layered perovskite La2Li2O10Ti3, (110) in-plane biaxial strain of +0.75% by GGA-PBEsol => mean electron mass 0.58 m_e
HfO6Sr2Ti (Amm2, no. 38), +3% (001) biaxial strain, out-of-plane dimension fixed by GLLB-SC => mean electron mass 2.65 m_e
ordered Sn0.5Si0.5O2 (I-4m2, no. 119) by GGA-PBE => mean electron mass 0.28 m_e
Rb3Sb (Fm-3m), at 2 GPa by r²SCAN => mean electron mass 0.18 m_e